Ca6ZrS8 (Fm-3m), (211) surface
functional: r2SCAN
surface energy σ: 0.96 J m-2